Computed values

1. Ti6N (P-31m, #162): r2SCAN ρab (phonon-limited, 300 K) 121.5 μΩ cm, e-ph resistivity at room temperature (I ∥ c) 71.32 μΩ cm, electron-phonon mass enhancement parameter λ 0.498, electron mean free path λ (300 K) 2.820 nm
2. Ag2AuTlTiTe4 (P-42m, #111): mBEEF CBM effective mass 1.42 m_e
3. Zn4SbPN6 (Cm, #8): MACE-MPA-0 (machine-learned potential) mean atomic volume 12 A^3/atom
4. In2H2O2SeS (Pm): PBE0 calculated band gap Eg 2.6 eV
5. Na2AcYS4 (P2/m, #10), at a pressure of 4.5 GPa: M06-SX calculated smallest direct gap 3.482 eV
6. Cd2Zn4S3Se3 (P3m1, #156), (10-10) plane strained biaxially by -0.5%: LDA elastic strain energy 0.486 meV atom⁻¹, average in-plane normal stress (+ tensile, − compressive) -0.596 GPa
7. B3 BeS: PBEsol highest Gamma-point phonon wavenumber of the calculated cell 662.1 1/cm
8. La2Al3C (Imm2, #44): PBEsol DOS within ~0.2 eV of EF 0.537 states/eV per atom